## low-density a-InGaZnO4 model with ρ = 4.75 g·cm⁻³, O atom (bonded to 4 Zn; 3.82 Å from the defect) at interstitial H (charge -1; as a hydroxyl; nearest metals Zn at 2.4 Å, In at 2.5 Å, Zn at 2.5 Å, Zn at 2.9 Å and Ga at 3.1 Å)
r2SCAN results
remark: such values missed their lab check; a learned potential made the glass; metals trap two of the electrons, and in HSE06 such forms are almost never as stable as charge +1
quadrupole coupling C_Q of ¹⁷O: 1.65 MHz
field-gradient asymmetry η: 0.35